Computed values

We ran r²SCAN on r²SCAN+rVV10 geometries on the adsorbed product of the step O-Hf(C5H5)(NMe2)2* + H2O → O-Hf(C5H5)(NMe2)(OH)* + HNMe2 (earlier: HfCp(NMe2)3 binds at O-H and loses NMe2 as HNMe2) on hydroxylated (-111) face of monoclinic-phase HfO2 bearing 2.3 terminal and 2.3 bridging OH groups per square nanometer (surface coverage 0.76 nm⁻²) (remark: the product may have lower forms) and found that its shift of the vacuum level by the adsorbate (relative to the adsorbate-free surface) is -0.56 eV.
When intact adsorbed BBr3 on OH-terminated α-cristobalite SiO2(101) bearing 4.9 single Si–OH groups per square nanometer (surface coverage 0.61 nm⁻²) is calculated with r²SCAN on r²SCAN+rVV10 geometries, the shift of the vacuum level by the adsorbate (relative to the adsorbate-free surface) is 0.55 eV.
When reacted AlMe2Cl (split into CH3AlCl2 (with Cl from the slab, with no bond to the surface) and CH3 (on Si)) on Si(100)-(2×1):Cl with Cl–Si–Si–Cl dimers (surface coverage 0.85 nm⁻²) is calculated with r²SCAN on r²SCAN+rVV10 geometries (remark: other products may be lower), the shift of the vacuum level by the adsorbate (relative to the adsorbate-free surface) is 0.05 eV.
When intact adsorbed benzaldehyde on amorphous Al2O3 with 7.2 OH per nm² (coverage 0.90 per nm²) is calculated with r²SCAN on r²SCAN+rVV10 geometries (remark: one small patch, and a learned potential made the glass; the surface is metastable, as it has a lower form), the shift of the vacuum level by the adsorbate (relative to the adsorbate-free surface) is -0.67 eV.